Simulation summary

Formula, Case, Functional, Remark, "Effective coordination number in cation layer 7, counted from the positively polarized surface", "Effective coordination number in cation layer 8, counted from the positively polarized surface"
"freestanding Hf0.5Zr0.5O2 membrane with (101) faces and 8 cation layers, derived from the polar oIII polymorph (Pca2_1)", "polar axis c, Hf and Zr in alternate planes, with 1 × (O replaced by 2 Cl) on each face per 37 Å² cell", r2SCAN+rVV10, not checked against measurements; it may have no barrier to the lower form; only metastable, 6.2, 5.7